single Ru adatom on one layer of pseudomorphic Co on Cu(111) by r2SCAN+rVV10 (remark: not checked against measurements; the search for paths was incomplete; the added element's arrangement is assumed) → surface migration energy by the hopping mechanism, easiest direction 0.045 eV